DFT results

Crystal  Case  Functional  Remark  Binding energy (positive if bound) relative to 2 free H atoms (Fermi level at the VBM of monoclinic HfO2) [eV]  Binding energy (positive if bound) relative to 2 free H atoms (Fermi level at mid-gap of monoclinic HfO2) [eV]
an O vacancy with added 2 H near the interface of monoclinic HfO2(001) on amorphous SiO2  0.2 Å into the monoclinic HfO2 from interface 1  HSE  one site in one model; the defect moves or rebonds away from this site; the passivant doesn't stay bonded at the defect; not checked against measurements  10.03  4.34